{"formula": "Mn₅Nb₄Ta", "sg": "P4/mmm", "case": "(101) surface plane, 11.9 Å film", "xc": "WC", "remark": "doubtful: it includes the strain energy of another functional's geometry", "specific surface energy [J/m²]": 3.60}